Simulation summary

crystal  case  theory  remark  a_iso(¹¹⁵In) [MHz]  smallest-magnitude eigenvalue of the In-115 hyperfine matrix [MHz]  intermediate-magnitude principal value of the ¹¹⁵In hyperfine tensor [MHz]  A_max(¹¹⁵In) (hyperfine principal value of largest magnitude) [MHz]
low-density a-InGaZnO₄ (ρ = 5.53 g/cm³)  In atom (neighbours O at 2.07, 2.07, 2.15, 2.16 and 2.29 Å; nearest metal Ga at 2.91 Å; 2.43 Å from the defect) at an O vacancy (charge +1; the missing O was bonded to 3 In; nearest metals In at 2.1 Å, In at 2.3 Å, In at 2.4 Å, Ga at 3.6 Å and Zn at 3.7 Å)  r2SCAN meta-GGA  not checked against measurements; a learned potential made the glass; this method's Ga and In couplings were 30 to 70% too small in two measured radicals; the isotropic part lacks core polarization; this form is never the stable one in HSE06  131  126  128  139